According to r2SCAN, a (11-20) film of potassium hexafluoroiridate(V) (approximately 8 Å thick, indexed in the ordered unit cell, with Br on the outermost F sites) (remark: doubtful: the cells may be in different spin or electronic states, so their differences needn't come from the stated change) has an ionisation energy of 6.19 eV.
According to HSE06, the (110) surface of Co5GeSi4 in P4/m (4.5 Å film) has a theoretical energy gap of 0.00 eV.